Computed values

- LaBiO4 (space group C2/c): PBEsol (remark: without LO-TO splitting) highest zone-center phonon frequency 602 cm-1
- AuCu3InDy (space group #8), constrained to the DyAgCu3Au lattice: PBEsol (remark: doubtful) density of states within about 0.2 eV of the Fermi level 1.316 states/eV per atom
- BaCu2Si (space group R3m): MACE-MPA-0 (machine-learned potential) shear modulus (Hill average) 14.49 GPa, Young's modulus (Hill average) 39.42 GPa, elastic constant C11 126.5 GPa, elastic constant C12 46.36 GPa, elastic constant C13 8.20 GPa, elastic constant C33 73.41 GPa
- TiScGeN (space group #164): HSE06 volume 13.9 Å³/atom